V(CO3)2 [I-42d]; r2SCAN+U shifted to the HSE06 gap; static refractive index n(0) 1.95; ε_inf 3.79; real refractive index (589 nm) 2.06; long-wavelength Δn 0.166; birefringence at 589 nm 0.200; direct absorption onset at α = 1 μm⁻¹ 2.55 eV
RhCuZnIn [F-43m]; r²SCAN; Rh 4d electron count per atom (filled states) 8.7; centre of gravity of the occupied Rh 4d states with respect to the Fermi energy -2.38 eV; Cu 3d electron count per atom (filled states) 9.8; centre of gravity of the occupied Cu 3d states with respect to the Fermi energy -3.37 eV; Zn 3d electron count per atom (filled states) 10; centre of gravity of the occupied Zn 3d states with respect to the Fermi energy -7.55 eV
PdGaO2 [P6_3/mmc]; r²SCAN; cell volume per atom 11.3 Å^3/atom
Sr2GaSn3 [Pmm2]; r²SCAN; maximum ρλ over the transport axes 30.1 ×10⁻¹⁶ Ω m²
Fe3Co7 [C2/m]; r²SCAN; volume magnetization μ_0M 2.28 T; spin polarization P at the Fermi energy -62 % [measured: Fe3Co7 (Im-3m): saturation magnetisation = 1.933 T (298 K)]
HgZn2Se3 [Cc]; r2SCAN+rVV10; m_e* at 9° from the (100) plane normal 0.085 mₑ; effective mass of electrons along the crystallographic b axis 0.088 mₑ; conduction-band effective mass at 9° from the c axis 0.092 mₑ
C8H8HoNO9 [P-1]; r2SCAN+rVV10; energy spacing of the two uppermost valence bands 0.11 eV
DyErCu2O2Se2 [P4mm]; r²SCAN; heat of formation -2.22 eV/atom
ZnIn2SeS3 [P1]; r2SCAN+rVV10 shifted to the HSE06 gap; static refractive index n(0) 2.43; ε_inf 5.90; real refractive index (589 nm) 2.61; long-wavelength Δn 0.033; birefringence at 589 nm 0.057; direct absorption onset at α = 1 μm⁻¹ 2.47 eV
BaAg6Se4 [P-6m2]; r²SCAN; Ag-4d N(E_F) per eV per Ag atom 0.009; Ba-5d N(E_F) per eV per Ba atom 0.003; Se-4p N(E_F) per eV per Se atom 0.036
Y2Zn [Pnma]; r²SCAN; spectral reflectance R(λ) at 450 nm 48 %; spectral reflectance R(λ) at 550 nm 54 %; spectral reflectance R(λ) at 633 nm 57 %; spectral reflectance R(λ) at 650 nm 58 %
NaGeTaO5 [C2/c]; r²SCAN; pressure coefficient of the band gap dE_g/dP 13.0 meV/GPa; theoretical ∂E_g/∂(ln V) -1.05 eV; bulk modulus under hydrostatic loading 80.4 GPa
Hf2TiTaN [P4/mmm]; r²SCAN; maximum ρλ over the transport axes 12.7 ×10⁻¹⁶ Ω m²
MgRuGe2 [Cmcm]; r²SCAN; elastic constant C11 136 GPa; elastic constant C12 78.4 GPa; elastic constant C13 88.9 GPa; elastic constant C22 230 GPa; elastic constant C23 71.0 GPa; elastic constant C33 255 GPa
NaNd2IrO6 [P2_1/c]; r²SCAN; average electron effective mass 11.00 mₑ
V3PtN [Pmmm]; r²SCAN; ħω_p 2.79 eV; Fermi velocity v_F (rms) 2.75 ×10⁵ m/s; resistivity–mean free path product (ρλ) 18.6 ×10⁻¹⁶ Ω m²; minimum plasma frequency 2.61 eV; largest principal value of ω_p 2.93 eV; ρλ product along the best axis 16.0 ×10⁻¹⁶ Ω m²